Calculated properties

Calculations on P4/nmm ThOSe(001) on Fddd Ag2SO4(111) with r2SCAN+rVV10 yield a W_sep of 0.665 J/m2, a shortest distance across the interface of 2.35 angstrom and an interface dipole potential of 0.607 eV. With r2SCAN+rVV10, we obtain for BP(111)B on hexagonal BN(0001) a W_sep of 0.342 J/m2, a shortest distance across the interface of 3.00 angstrom and an interface dipole potential of 0.431 eV. Calculations on GaAs0.375Sb0.625/Al0.375Ga0.625As0.4375Sb0.5625 on GaSb(001) with HSE06+SOC yield a barrier height for electrons going from GaAs0.375Sb0.625 to Al0.375Ga0.625As0.4375Sb0.5625 of 0.334 eV, a barrier height for holes going from GaAs0.375Sb0.625 to Al0.375Ga0.625As0.4375Sb0.5625 of 0.210 eV, a computed Eg(GaAs0.375Sb0.625) of 0.254 eV and a computed Eg(Al0.375Ga0.625As0.4375Sb0.5625) of 0.797 eV. Calculations on Ge(111) on CaCrO4(100) with r2SCAN+rVV10 yield a W_sep of 0.909 J/m2, a shortest distance across the interface of 1.88 angstrom and an interface dipole potential of -0.607 eV. With r2SCAN+rVV10, we obtain for NbAs(101) on AgCu2PS4(110) a shortest distance across the interface of 2.37 angstrom and an interface dipole potential of -0.358 eV. With r2SCAN+rVV10 with HSE06 band edges, we obtain for R-3m BaGeF6(11-20) on Pnma GeSe(100) a barrier height for holes going from BaGeF6 to GeSe of -5.91 eV and a barrier height for electrons going from GeSe to BaGeF6 of 1.31 eV. Calculations on the Al0.8125Ga0.1875P0.375Sb0.625/GaP1−xSbx (x = 0.75) heterojunction, coherently strained to (001)-oriented InP with HSE06+SOC yield a barrier height for electrons going from Al0.8125Ga0.1875P0.375Sb0.625 to GaP0.25Sb0.75 of 0.00526 eV, a barrier height for holes going from Al0.8125Ga0.1875P0.375Sb0.625 to GaP0.25Sb0.75 of -0.514 eV, a computed Eg(Al0.8125Ga0.1875P0.375Sb0.625) of 1.37 eV and a computed Eg(GaP0.25Sb0.75) of 0.858 eV. With r2SCAN+rVV10, we obtain for F-43m NiMnSb(111) on Fm-3m CoSi2(111) a W_sep of 2.93 J/m2, a shortest distance across the interface of 2.31 angstrom and a contact potential difference of -1.80 eV.